DFT results

Task: estimate the r2SCAN+rVV10 result for MgO (rock salt) (stress-free, space group Fm-3m, pseudocubic axes a ≤ b ≤ c) (remark: this method missed its lab check).
Answer: soft-mode frequency along a 412 cm-1, soft-mode frequency along b 412 cm-1, soft-mode frequency along c 412 cm-1, soft-mode share of the ionic permittivity along a 1, soft-mode share of the ionic permittivity along b 1 and soft-mode share of the ionic permittivity along c 1